DFT results

At the r2SCAN + SOC level, MnPd9Al2 [P4/mmm] shows a spin magnetisation of 0.29 T.

At the r2SCAN level, tetragonal MnAl2 [I41/amd, No. 141] shows a site moments (Mn) of 3.01 μB.

According to r2SCAN, tetragonal BaMgRuGa2 [P4/mmm, No. 123] has a states at the Fermi level of 0.28 per eV per atom.

According to r2SCAN, orthorhombic Ba2Au3Ga5 [Ibam, No. 72] has a plasma frequency of 3.61 eV, a rms Fermi velocity of 5.05 ×10⁵ m/s, a resistivity times mean free path of 20.7 ×10⁻¹⁶ Ω m², a lowest plasma frequency of 3.08 eV, a highest plasma frequency of 4.00 eV and a resistivity times mean free path along best axis of 16.1 ×10⁻¹⁶ Ω m².

At the r2SCAN level, Ce2CrIrP2O2 [P-4m2] shows a unscreened plasma energy of free electrons of 1.87 eV, a least unscreened plasma energy over polarisations of 1.02 eV, a lowest plasmon of 16.18 eV, a sunlight absorbed by an opaque piece of 61 %, a daylight through a 10 nm film of 44 % and a width of hyperbolic range of 0.00 eV.

According to r2SCAN, tetragonal Ti2TaAuC [P4/mmm, No. 123] has a states at Fermi level with spin-orbit coupling of 0.76 per eV per atom.

According to r2SCAN, trigonal BaCaPd2In2 [P-3m1, No. 164] has a unscreened plasma energy of free electrons of 4.18 eV, a least unscreened plasma energy over polarisations of 2.66 eV, a lowest plasmon of 9.80 eV, a plasmonic quality −ε1/ε2 at 633 nm of 0.50, a sunlight absorbed by an opaque piece of 39 % and a daylight through a 10 nm film of 38 %.

At the r2SCAN shifted to the HSE06 gap level, monoclinic Na3YSc2Se6 [C2/m, No. 12] shows a refractive index at 589 nm (perpendicular to the ab plane) of 2.45, a refractive index at 589 nm (along b) of 2.70 and a refractive index at 589 nm (along a) of 2.70.